* amorphous B76N24 at 2.393 g/cm³: r2SCAN+rVV10 (remark: a learned potential made the glass; this method failed its lab check; its conductivities tend to be low) vibrational thermal conductivity at 100 K in the Allen–Feldman model 0.477 W/mK, vibrational thermal conductivity at 150 K in the Allen–Feldman model 0.852 W/mK, vibrational thermal conductivity at 200 K in the Allen–Feldman model 1.20 W/mK, vibrational thermal conductivity at 250 K in the Allen–Feldman model 1.49 W/mK, vibrational thermal conductivity at 400 K in the Allen–Feldman model 2.03 W/mK, vibrational thermal conductivity at 500 K in the Allen–Feldman model 2.23 W/mK
* a-Si75N25 (2.549 g/cm3): r2SCAN+rVV10 (remark: a learned potential made the glass; this method failed its lab check; its conductivities tend to be low) vibrational thermal conductivity at 600 K in the Allen–Feldman model 0.911 W/mK
* a-(In2O3)0.418(HfO2)0.426(SnO2)0.156: r2SCAN+rVV10 (remark: a learned potential made the glass; this method failed its lab check; its conductivities tend to be low) vibrational thermal conductivity at 100 K in the Allen–Feldman model 0.430 W/mK, vibrational thermal conductivity at 150 K in the Allen–Feldman model 0.573 W/mK, vibrational thermal conductivity at 200 K in the Allen–Feldman model 0.676 W/mK, vibrational thermal conductivity at 250 K in the Allen–Feldman model 0.748 W/mK, vibrational thermal conductivity at 400 K in the Allen–Feldman model 0.859 W/mK, vibrational thermal conductivity at 500 K in the Allen–Feldman model 0.893 W/mK
* a-(SiO2)0.758(Y2O3)0.242: r2SCAN+rVV10 (remark: a learned potential made the glass; this method failed its lab check; its conductivities tend to be low) vibrational thermal conductivity at 100 K in the Allen–Feldman model 0.401 W/mK, vibrational thermal conductivity at 150 K in the Allen–Feldman model 0.532 W/mK, vibrational thermal conductivity at 200 K in the Allen–Feldman model 0.620 W/mK, vibrational thermal conductivity at 250 K in the Allen–Feldman model 0.683 W/mK, vibrational thermal conductivity at 400 K in the Allen–Feldman model 0.793 W/mK, vibrational thermal conductivity at 500 K in the Allen–Feldman model 0.833 W/mK